DFT results

BiZr (Cmcm), (010) surface by r2SCAN+D4 -> surface formation energy 0.8 J/m2
calcium metagermanate wollastonite by r2SCANh -> electronic contribution to the dielectric constant 2.85, frequency of the softest optical mode at the Brillouin-zone center 64 cm-1, maximum phonon frequency ω_max at Γ (with NAC) 977 cm-1
Ca5Si2N6 (C2/m) by r2SCAN -> formation enthalpy -1.3 eV atom⁻¹
Ta3KS6 (P-62m) by r2SCAN -> total magnetic moment per atom 0.0 Bohr magnetons per atom
ordered Mg0.2Zn0.8Se (P3m1) by r2SCAN, at 0 K, by one route -> spontaneous electric polarisation (P_s) 56.7 μC/cm²
WTa5 (C2/m) by revTPSS -> formation enthalpy 0.0 eV atom⁻¹
Cu3GdBa2O6 (P4/mmm), temperature: 300 by Boltzmann equation in the hybrid HSE06 (remark: without scattering by spins) -> direction-averaged lattice thermal conductivity κ_lat at room temperature from the HSE06 phonon BTE 3.74 W/m·K, lattice contribution to the thermal conductivity at room temperature, minimized over direction (Boltzmann equation, HSE06 hybrid functional) 1.91 W/m·K, κ_L anisotropy (max/min) at room temperature from the HSE06 phonon BTE 2.44
TiScAs (P4/nmm) by r2SCAN -> formation enthalpy -1.1 eV atom⁻¹
Mg3CdTe4 (P-43m) by r2SCAN+rVV10 -> LTC in the direction of easiest heat flow at room temperature from the phonon Boltzmann equation at the r2SCAN level 6.62 W/m·K
ThNd5Sb6 (C2/m) by r2SCAN+rVV10 (remark: 4f moments left out) -> total magnetic moment per atom 0.0 Bohr magnetons per atom
CaBi2O6 (P-31m) by DD-r2SCANH with spin-orbit coupling -> theoretical VBM–CBM gap 3.5 eV
VCeO4F (C2/m) by r2SCAN+U -> density ρ 4.19 g/cm3, E_compound − E_competing phases -19 meV atom⁻¹
HgCu2GeTe4 (I-4) by r2SCAN -> cell volume per atom 29 Å³ per atom
Mg2SeS (P-4m2) by r2SCAN+rVV10 -> density ρ 2.74 g/cm3, E_compound − E_competing phases 48 meV atom⁻¹, E_coh per atom 3.89 eV atom⁻¹
Mg2Cu3SbO6 (R-3c), (11-20) surface by r2SCAN -> E_vac − E_VBM 5.0 eV
NbMoC (Fdd2) by r2SCAN -> compression modulus 273 GPa
indium pyrosilicate (P2_1/c) by r2SCAN -> LTC in the direction of easiest heat flow at room temperature from the phonon Boltzmann equation at the r2SCAN level 8.12 W/m·K
monoclinic double perovskite strontium yttrium niobate by r2SCAN with independent particles and HSE06's gap, at long wavelengths -> independent-particle birefringence Δn in the long-wavelength limit 0.010, zero-frequency IPA refractive index n(0) 2.00
Li2CaSiO4 (I-42m) by r2SCAN+rVV10 -> density ρ 3.00 g/cm3, E_compound − E_competing phases -26 meV atom⁻¹, E_coh per atom 5.66 eV atom⁻¹
Pt5HgP (P4/mmm) by PBEsol -> density ρ 18.32 g/cm3, DOS(E_F) 0.45 per eV per atom
CrMgSrF7 (P2_1/c) by harmonic phonons (r2SCAN+U, with PBEsol+U's Born charges) -> lowest optical phonon frequency at Γ from r2SCAN+U (negative if imaginary) 48 cm-1, ω_max(Γ) (r2SCAN+U, no LO-TO splitting) 622 cm-1, lowest phonon frequency at cell-doubling wave vectors (r2SCAN+U, negative if imaginary) 36 cm-1, lowest phonon frequency ω_min in r2SCAN+U (negative if imaginary, otherwise set to 0) 0 cm-1, upper limit of the r²SCAN+U phonon spectrum 635 cm-1, ⟨ω_ph⟩ (r2SCAN+U) 299 cm-1
TmLiSiO4 (Pnma) by r2SCAN+rVV10 -> density ρ 5.54 g/cm3, E_compound − E_competing phases 7 meV atom⁻¹
CdPd2Ba (Pmmn) by r2SCAN+rVV10 -> density ρ 7.71 g/cm3, E_compound − E_competing phases 56 meV atom⁻¹, E_coh per atom 3.64 eV atom⁻¹, DOS(E_F) 0.37 per eV per atom
Gd3FeO6 (Cmc21) by r2SCAN+U -> compression modulus 143 GPa